Calculated properties

r2SCAN meta-GGA predicts that an O atom (bonded to 1 In, 1 Ga and 1 Zn; 3.66 Å from the defect) at interstitial H (charge -1; as a hydroxyl; nearest metals Ga at 2.4 Å, Zn at 2.6 Å, In at 2.8 Å, Zn at 3.3 Å and Zn at 3.4 Å) in InGaZnO$_{4}$ in a low-density amorphous state at 4.75 g/cm³ (remark: such values missed their lab check; a learned potential made the glass; metals trap two of the electrons, and in HSE06 such forms are almost never as stable as charge +1; includes a lasting rearrangement of the glass) has a C_Q(¹⁷O) of 4.73 MHz and a quadrupolar asymmetry of 0.41.
CCSD(T)//PBE0-D3(BJ) predicts that the gas-phase reaction GeMe3(NHEt) → GeMe3 + NHEt (remark: not checked against measurements) has a bond dissociation enthalpy (BDE) at 298 K of 348.8 kJ/mol.
transition-state theory on optB88-vdW//r²SCAN+rVV10 predicts that the reaction SiH3(NiPr2) → SiH3* + NiPr2* (SiH3(NiPr2) = (diisopropylamino)silane) on clean Mo(110) (1.12 nm² slab cell, gas phase at 10 Pa) (remark: r2SCAN+rVV10 missed its lab check on sticking probabilities; with estimated vibrations) has a log10(k/s⁻¹) from the adsorbed state at 250 °C of 7.1.
HSE06 + Boltzmann transport with a constant mean free path predicts that TiAs (P6$_{3}$/mmc) (geometry optimized at the r²SCAN level) (remark: not checked against measurements) has a transverse orbital magnetoresistance Δρ/ρ at Bλ = 100 T nm (averaged over three axes) of 3.0 %, a transverse orbital magnetoresistance Δρ/ρ at Bλ = 1000 T nm (averaged over three axes) of 68 %, an orbital Δρ$_{∥}$/ρ$_{0}$ averaged over three axes at Bℓ = 100 T·nm of 1.6 % and an orbital Δρ$_{∥}$/ρ$_{0}$ averaged over three axes at Bℓ = 1000 T·nm of 23 %.
ωB97X-D3(BJ) gives gaseous InCl(NEtMe)⁺ (singlet, rearranged, cation of: chloro(ethylmethylamido)indium) (remark: the ion is at best metastable) an interatomic distance d(In-Cl) of 3.001 Å and an interatomic distance d(In-N) of 2.543 Å.
r²SCAN+rVV10//rev-vdW-DF2 predicts that the elementary step Mo(NH$_{2}$)I$_{2}$* → Mo(NH)I$_{2}$* + H* on β-Mo$_{2}$N(001) (Mo/N termination) (remark: this method puts whole depositions too far uphill; the program warned about an electronic state) has a reaction energy for separately adsorbed reactants and products of 0.10 eV.
HSE06-D3(BJ)//r²SCAN+rVV10 predicts that the reaction Zn(OCH3)2* → Zn vacancy + Zn(OCH3)2(g) at a top Zn atom (originally bonded to 4 F and 1 O) on fluorinated wurtzite ZnO(10-10), with 11.9 F per nm² (1.34 nm² cell) (remark: not checked against measurements; the surface is metastable, as it has a lower form) has a desorption energy of the volatile etch product of 3.32 eV.
ωB97M-V//r²SCAN+rVV10 predicts that SiH$_{4}$ precursor or reactant on an unpassivated α-Al$_{2}$O$_{3}$(0001) surface (coverage 0.73 per nm², reacted: split into SiH3 (on Al and O) and H (on Al), 1 Si-H bond opened) (remark: not checked against measurements; other products may be lower) has a reactive adsorption energy E$_{ads}$ vs. gas-phase adsorbate (more negative = stronger binding) of -1.02 eV.
PBE0-D3(BJ) gives the gas-phase reaction Hf(vinyl)(OMe)3 → Hf(OMe)3 + vinyl a d$_{reactant}$(Hf-C), leaving ligand of 2.218 Å, an overall Wiberg-Mayer bond order between the leaving ligand and the rest of the complex of 0.79, a relaxed force constant of the bond that breaks of 199 N/m, a Bader charge of the leaving ligand in the reactant of -0.60 e and an electronic dissociation energy to unrelaxed fragments of 393 kJ/mol.
LAK + Boltzmann transport with a constant mean free path gives Na$_{3}$Hg$_{2}$ (P4$_{2}$/mnm) (geometry optimized at the r²SCAN level) (remark: the same calculation in r2SCAN missed its lab check; so anisotropic that a polycrystal's value can lie far from the mean) an apparent carrier conc. n$_{Hall}$ at 295 K (from magnitude of avg. R$_{H}$) of 1.96 ×10²² cm⁻³ and a Hall mobility μ$_{H}$ at 295 K per nanometer of mean free path of 1.24 cm² V⁻¹ s⁻¹.
r2SCAN meta-GGA predicts that tellurium on the oxygen site (TeO) in m-ZrO$_{2}$ (3-fold Zr-coordinated O site, mean distance 2.09 Å, total magnetic moment 1 μB for q = +3 and 0 μB for q = +2, metastable configuration for q = +3) (remark: it has rearranged away from the named sites; one charge is never the lowest (negative U); this method missed its lab check) has a (+2/+3) CTL above the VBM of 1.30 eV and a (+2/+3) CTL below the CBM of 2.85 eV.
ωB97M-V/SMD//B3LYP-D4 predicts that the aqueous oxidation of the Si-Ge bond of Si(GeH3)(OH)2-GeH3 (a cluster model of SiGe) by H2O2 with HF (3 further explicit waters, etchant at 1 mol/L, its parts already together, multistep oxidation) (remark: this method missed its lab check; ωB97M-V's barriers for Ge and SiGe are far above those from measured etch rates) has a gas-phase electronic contribution to the activation free energy at 25 °C of 44.2 kJ/mol, a ΔΔG‡_solv (continuum model, 25 °C) of -3.8 kJ/mol, a vibrational zero-point term in the activation Gibbs energy at T = 25 °C of -1.4 kJ/mol, a thermal enthalpy component of the free energy barrier at 25 °C of 0.9 kJ/mol and a −TΔS‡ at 25 °C of 52.2 kJ/mol.
CCSD(T)//ωB97X-D3(BJ) gives dissociative ionization of gas-phase BF(NH$_{2}$) by electron impact to give B(NH$_{2}$)⁺ + F + 2e⁻ (remark: not checked against measurements) a thermodynamic threshold energy at 0 K of 14.54 eV.
ωB97M-V//r²SCAN+rVV10 gives tetrakis(tert-butoxo)hafnium adsorbed on a full inhibitor layer of acetic acid (bound by AcOH + OH* → C2H3O2* + H2O; 3.4 per nm²), less one molecule per cell, on OH-terminated amorphous SiO$_{2}$ (4.1 OH nm⁻²) (A = 1.45 nm² per cell) (remark: not checked against measurements; one patch of a glass that a learned potential made; the slab has a lower form) a molecular adsorption energy (negative if bound) of -1.22 eV.
r²SCAN+rVV10 predicts that a surface Ta atom (bonded to 10 Ta, and to Cl of the adsorbate; level with the adsorbate-free surface's top heavy atom; one of 2 alike) beside reacted HCl (split into Cl (on Ta) and H (on Ta)) on clean Ta(110) (at a coverage of 0.81/nm²) (remark: other products may be lower) has a smallest bond length d(Ta–Ta) of 2.79 Å, a length of the longest tantalum–tantalum bond of 3.48 Å and a bond length between surface Ta and adsorbate Cl of 2.54 Å.
harmonic transition-state theory on r²SCAN+rVV10//rev-vdW-DF2 predicts that the reaction of adsorbed RuO(OH) with adsorbed H to form adsorbed RuO and adsorbed H$_{2}$O on the Al-terminated (100) facet of RuAl (remark: the same calculation in rev-vdW-DF2 missed its lab check on barriers; a lower path, on which other bonds change too, may exist; a lower minimum than the products' lies just after the saddle; only an estimate, as no saddle converged) has a base-10 logarithm of the per-site reverse rate constant in s⁻¹ at 300 °C and unit coverages of 12.1.
harmonic transition-state theory on optB88-vdW//rev-vdW-DF2 predicts that SiH$_{3}$CH$_{3}$* → CH$_{3}$* + SiH$_{3}$* on Si-terminated IrSi(011) (b < a < c) (remark: the same calculation in rev-vdW-DF2 missed its lab check on barriers; it probably has a faster way to split; further bonds break past the saddle) has a lg(k$_{fwd}$/s⁻¹) at 200 °C of -4.6, a lg(k$_{fwd}$/s⁻¹) at 300 °C of -1.7, a lg(k$_{fwd}$/s⁻¹) at 400 °C of 0.4, a base-10 logarithm of the per-site reverse rate constant in s⁻¹ at 300 °C and unit coverages of -12.4 and a log10 of the reactive sticking probability at 300 °C of -13.6.
optB88-vdW//rev-vdW-DF2 predicts that the reaction Ir(cyclo[CCHCHCHCH])(cod)* → Ir(cod)* + cyclo[CCHCHCHCH]* on Ir(211) (cod: 1,5-cyclooctadiene) (remark: this method puts whole depositions too far uphill) has a reaction energy for separately adsorbed reactants and products of -0.25 eV.
HSE06-D3(BJ)//r²SCAN+rVV10 predicts that MoCl5 adsorbed on amorphous TiO2 with 4.1 OH per nm² (1.46 nm² cell) (remark: not checked against measurements; includes a surface proton's move; one patch of a glass that a learned potential made) has a molecular adsorption energy (negative if bound) of -1.62 eV.
DD-PBE0 on HSE06 geometries predicts that a magnesium–vacancy defect pair (MgSi–VN) in β-Si$_{3}$N$_{4}$ (P6$_{3}$/m) (charge 0, spin 1/2, on the N site with 3 Si at a mean 1.73 Å, about Cs symmetry, nucleus: Mg with 3 N at 1.93 to 1.94 Å, part of the defect, 3.2 Å from the atom with the most spin) (remark: this charge is never the stable one) has a magnesium-25 quadrupole coupling constant eQV_zz/h of 22.8 MHz and a Voronoi spin population of the atom of 0.120 electrons.
GGA-PBEsol predicts that Lu5Ge3C (P63/mcm) (r2SCAN structure) has a mean Fermi velocity v$_{F}$ of 2.69 ×10⁵ m/s.
GGA-PBEsol gives boron-doped wurtzite AlN (8.33% of cation sites) ((0001) film, equibiaxial strain +3%, one SQS realization, cell contents Al$_{44}$B$_{4}$N$_{48}$) (remark: not checked against measurements) a piezoelectrically stiffened longitudinal sound velocity along the c axis of 10.26 km/s.
r²SCAN+rVV10 predicts that polar Pca2₁ HfO$_{2}$ containing Ba on 3.12% of cation sites together with compensating O-site vacancies on 1.56% of O sites (epitaxial constraint: polar phase (111), biaxial strain 0%, orientation of lowest energy for this phase, 1 SQS, Hf$_{31}$BaO$_{63}$) has an effective coordination number of barium of 6.9, a mean bond length at Ba sites of 2.589 Å, an effective coordination number of hafnium of 6.7, a mean bond length at Hf sites of 2.128 Å, an effective coordination number of oxygen of 3.3 and a mean bond length at O sites of 2.128 Å.
r²SCAN+rVV10 predicts that rhombohedrally stacked 8-layer WS$_{2}$ with the layer sequence AbA BcB CaC AbA BcB CaC AbA BcB (stacking listed bottom to top, anions in uppercase) (remark: not checked against measurements) has an atom-averaged electrostatic potential of layer 5 minus that of layer 4 (counting from the bottom) of -55.4 mV, a number of electrons transferred per unit area from layer 4 to layer 5 above it of 1.75 ×10¹² cm⁻², an atom-averaged electrostatic potential of layer 6 minus that of layer 5 (counting from the bottom) of -55.3 mV, a number of electrons transferred per unit area from layer 5 to layer 6 above it of 1.69 ×10¹² cm⁻², an atom-averaged electrostatic potential of layer 7 minus that of layer 6 (counting from the bottom) of -55.3 mV and a number of electrons transferred per unit area from layer 6 to layer 7 above it of 1.74 ×10¹² cm⁻².